Calculated properties

According to DFT (LDA), wurtzite AlN with Ca on 4.17% of the cation sites and Si on 4.17% of the cation sites (stress-free, one quasi-random Al44Ca2Si2N48 cell, uniform polarization reversal through the layered hexagonal structure) (remark: the same calculation in r2SCAN+rVV10 missed its lab check; real films switch at far lower fields) has a theoretical intrinsic coercivity from the steepest slope of the polarization-reversal path, forward of 29.3 MV/cm and an intrinsic Ec from the steepest slope of the path (backward) of 29.5 MV/cm.